| formula | functional | energy referenced to the starting point [eV] |
|---|---|---|
| InP: the InP(110) surface with 2 O and 1 S added, structure a30c05 | PBEsol | -3.78 |
| Si: silicon with 3 B and 1 Ga added, and 3 Si removed, structure fc012e | PBEsol | -0.67 |
| MgO: MgO with 1 C and 2 H added, and 1 Mg removed, in charge state +2, structure 1e536a | PBEsol | -5.38 |
| C: diamond with 1 N, 2 Si and 1 H added, and 4 C removed, in charge state −1, structure ef235a | PBEsol | -0.02 |